Simulation summary

Task: estimate the DFT-HSE06 result for Sc$_2$S$_3$ (scandium(III) sulfide) (space group Fddd, orthorhombic).
Answer: calculated band gap 1.99 eV
In the lab, it shows a band gap of 2.8 eV.

Q: What does the study of doping limits (r²SCAN, against HSE06's band edges) give for chalcopyrite MgSiAs2 (space group I-42d)?
A: The n-type doping limit below the conduction-band bottom is 0.073 eV and the p-type doping limit above the valence-band top is 0.02 eV.

Q: What does the RPA on formation and cohesion (on r²SCAN's orbitals) give for SnAlCo$_2$ (space group Fm-3m, cubic) (remark: from ferromagnetic hcp Co and white Sn)?
A: The formation energy by the RPA is -0.17 eV per atom.

Q: What does DFT-r2SCAN give for Mn2Fe3Al3 (space group Immm)?
A: The magnetic moment is 0.00 μB/atom.